First-principles data

We ran r2SCAN+SOC on BaSrPdZn (space group R3m) (on the lattice of BaSrPdAl) (remark: doubtful) and found that its mean carrier speed at the Fermi energy is 3.318 10⁵ m/s.

We ran r2SCAN+SOC on AuNb (space group Pmma) (remark: doubtful) and found that its mean carrier speed at the Fermi energy is 4.270 10⁵ m/s.

When dititanium carbide (Ti2C) (space group P-3m1) is calculated with optB88-vdW (remark: doubtful), the mean carrier speed at the Fermi energy is 2.420 10⁵ m/s.

When AgRhSr2 (space group P4/mmm) is calculated with DFT-LDA, the mean carrier speed at the Fermi energy is 5.160 10⁵ m/s.

When LaYSn2 (space group P4/mmm) is calculated with WC (remark: doubtful), the mean carrier speed at the Fermi energy is 2.955 10⁵ m/s.

When ordered ScTe0.5S0.5 (space group R3m) (+1% biaxial strain parallel to (11-20)) is calculated with hybrid DFT (HSE06), the mean carrier speed at the Fermi energy is 3.311 10⁵ m/s, the energy difference ΔE with respect to the unstrained lattice is 2.423 meV atom⁻¹ and the mean in-plane normal stress in the tension-positive convention is 1.837 GPa.

We ran mBEEF on Pd3Zn (space group Pm-3m) and found that its mean carrier speed at the Fermi energy is 3.755 10⁵ m/s.

We ran hybrid DFT (HSE06) on WPt (space group Pmma) (on the lattice of VPt) and found that its mean carrier speed at the Fermi energy is 6.536 10⁵ m/s.

We ran rSCAN on L12 LaSn3 (space group Pm-3m) and found that its mean carrier speed at the Fermi energy is 6.534 10⁵ m/s.

When Mg2PdNi (space group P4/mmm) is calculated with rMS-RPBEl (remark: doubtful), the mean carrier speed at the Fermi energy is 6.072 10⁵ m/s.

When ordered HfIn0.5Ga0.5 (space group P4/mmm) is calculated with optB86b-vdW (remark: doubtful), the mean carrier speed at the Fermi energy is 4.173 10⁵ m/s.

We ran hybrid DFT (HSE06) on Zr3Mg (space group Pm-3m) (remark: doubtful) and found that its mean carrier speed at the Fermi energy is 1.781 10⁵ m/s.

We ran DFT (PBEsol) on α-VIr (space group Cmmm) and found that its mean carrier speed at the Fermi energy is 2.810 10⁵ m/s.

When MoGe (space group Pm-3m) is calculated with DFT-LDA (remark: doubtful), the mean carrier speed at the Fermi energy is 4.099 10⁵ m/s.

When Al3Ba (space group Pmmm) is calculated with hybrid DFT (HSE06) (remark: doubtful), the mean carrier speed at the Fermi energy is 8.624 10⁵ m/s.

We ran optB86b-vdW on L12 AgPt3 (space group Pm-3m) and found that its mean carrier speed at the Fermi energy is 4.191 10⁵ m/s.

We ran HSEsol on AlCuRu2 (space group P4/mmm) (remark: doubtful) and found that its mean carrier speed at the Fermi energy is 5.144 10⁵ m/s.

We ran AM05 on LaSbAs (space group P-6m2) (remark: doubtful) and found that its mean carrier speed at the Fermi energy is 6.781 10⁵ m/s.

We ran hybrid DFT (HSE06) on Zn3Hf (space group P4/mmm) (remark: doubtful) and found that its mean carrier speed at the Fermi energy is 8.057 10⁵ m/s.

When YSr2 (space group I4/mmm) is calculated with DFT (PBEsol), the mean carrier speed at the Fermi energy is 1.616 10⁵ m/s, the orientationally averaged ρλ figure of merit is 18.01 10⁻¹⁶ Ω m², the ρλ figure of merit for basal-plane transport is 14.72 10⁻¹⁶ Ω m² and the (ρλ)_c is 32.54 10⁻¹⁶ Ω m².

When metallic rhodium (Rh) (space group P63/mmc) (-2% biaxial strain parallel to (0001)) is calculated with HSE03 (remark: doubtful), the mean carrier speed at the Fermi energy is 4.643 10⁵ m/s.

When PdAg3 (space group I4/mmm) is calculated with DFT-LDA (remark: doubtful), the mean carrier speed at the Fermi energy is 10.41 10⁵ m/s.

When RhIrW2 (space group Cmmm) is calculated with optB88-vdW (remark: doubtful), the mean carrier speed at the Fermi energy is 6.502 10⁵ m/s.

When In2SnPb (space group I-4m2) is calculated with DFT (r2SCAN) (remark: doubtful), the mean carrier speed at the Fermi energy is 10.05 10⁵ m/s.